Computed values

crystal; case; functional; result
aqueous [CrF6]³⁻; octahedral, quartet; B3LYP-D4/C-PCM with no outer waters; interatomic distance between bonded chromium and fluorine atoms 1.947 angstrom
aqueous [CrO3F]⁻; tetrahedral, singlet; B3LYP-D4/C-PCM with no outer waters; "interatomic distance between bonded chromium and fluorine atoms 1.778 angstrom; Cr–O distance (terminal oxo) 1.597 angstrom"